Calculated properties

* ZnEt2 adsorbed on bare amorphous HfO2, molecular adsorption, coverage 0.84 nm⁻²: r2SCAN+rVV10 (remark: one small patch, and a learned potential made the glass; at best metastable, as a reacted form is lower in r2SCAN+rVV10) min. d(C–Hf), adsorbate C to surface Hf 2.33 angstrom, min. d(H–Hf), adsorbate H to surface Hf 2.30 angstrom, min. d(Zn–O), adsorbate Zn to surface O 2.06 angstrom, largest adsorption-induced change in Zn-C bond length 0.289 angstrom, largest adsorption-induced change in C-H bond length 0.014 angstrom, largest Δr(C–C) upon adsorption 0.011 angstrom